DFT results

| compound | space group | case | method | workfunction [eV] | experiment |
|---|---|---|---|---|---|
| Ir3ThSi2(20-21) | P6/mmm | - | r²SCAN+rVV10 | 4.11 | - |
| In3Sc2(310) | P4/m | - | r2SCAN meta-GGA | 3.84 | - |
| Pd4GeSb | Pnma | (013) surface | r2SCAN meta-GGA | 4.60 | - |
| Ni2InGe | P21/m | (10-1) surface, no spin | r2SCAN meta-GGA | 4.35 | - |
| Zn2TiGe(111) | P4/mmm | - | r2SCAN meta-GGA | 4.52 | - |
| CuPt2Tm(212) | P4/mmm | - | r2SCAN meta-GGA | 4.13 | - |
| Sc5O6(131) | C2/m | - | r2SCAN meta-GGA | 2.23 | - |
| PdRh3(102) | P4/mmm | - | r2SCAN meta-GGA | 5.15 | - |
| hcp Hf(10-11) | P63/mmc | - | r2SCAN meta-GGA | 3.94 | Hf (P63/mmc): work function = 3.53 eV (Richardson plot, bulk metal, thermionic emission) |
| PtSbTe(100) | P213 | - | r2SCAN meta-GGA | 4.64 | - |
| MgY3O(110) | Pm-3m | - | r²SCAN+rVV10 | 3.26 | - |
| OsRuHf2(331) | Fm-3m | - | r²SCAN+rVV10 | 4.20 | - |